DFT results

MnGe2 (space group P4/mmm), FM spin arrangement by PBEsol+SOC -> density of states N(E) averaged over approximately EF ± 0.4 eV 0.638 states/eV per atom, maximum atom-resolved spin moment 0.681 μ_B, magnitude of the largest atomic orbital magnetic moment 0.007 μ_B
V3AuN (space group Pm-3m) by vdW-DF-C09 -> density of states N(E) averaged over approximately EF ± 0.4 eV 0.985 states/eV per atom
PdNi6Au3Sn2 (space group P-3m1) by rMS-RPBEl -> density of states N(E) averaged over approximately EF ± 0.4 eV 0.719 states/eV per atom
W4Te7S (space group Pm) by optB88-vdW -> density of states N(E) averaged over approximately EF ± 0.4 eV 0.269 states/eV per atom
MnIrPt6 (space group I4/mmm), -1.2% biaxial strain parallel to (001) by DFT (r2SCAN) -> density of states N(E) averaged over approximately EF ± 0.4 eV 0.970 states/eV per atom, maximum atom-resolved spin moment 4.259 μ_B, total energy per atom referenced to zero strain 4.829 meV/atom, average in-plane stress (tensile positive) -4.339 GPa
Ta2Nb2MoP5 (space group P-6m2), under uniaxial strain of -0.75% in the [11-20] direction by BEEF-vdW -> density of states N(E) averaged over approximately EF ± 0.4 eV 0.313 states/eV per atom
Ti10TaNb (space group C2/m), +3.6% biaxial strain parallel to (001) by vdW-DF-C09 -> density of states N(E) averaged over approximately EF ± 0.4 eV 1.714 states/eV per atom
ZrTaSn2S8 (space group P2/m), on the lattice of ZrTaSn2Se8 by DFT-LDA -> density of states N(E) averaged over approximately EF ± 0.4 eV 0.253 states/eV per atom
Cu3AsS4 (space group Fmm2) by WC -> density of states N(E) averaged over approximately EF ± 0.4 eV 0.228 states/eV per atom
CMn2 (space group C2/m), all spins aligned parallel by DFT (PBEsol) -> density of states N(E) averaged over approximately EF ± 0.4 eV 1.020 states/eV per atom, spin polarisation in the vicinity of the Fermi level 40.50 %, maximum atom-resolved spin moment 1.646 μ_B
ZrTiTa12W2 (space group Fm-3) by DFT (PBEsol) -> density of states N(E) averaged over approximately EF ± 0.4 eV 1.015 states/eV per atom
Hf3TaS5Te3 (space group P3m1) by r2SCAN+rVV10 -> density of states N(E) averaged over approximately EF ± 0.4 eV 0.327 states/eV per atom